First-principles data

Within r²SCAN+rVV10, diffusion of the pair of substitutional S and a vacancy on Si sites in bulk C54 TiSi2 (remark: the same calculation in r2SCAN missed its lab check) is found to have a migration energy of 0.91 eV.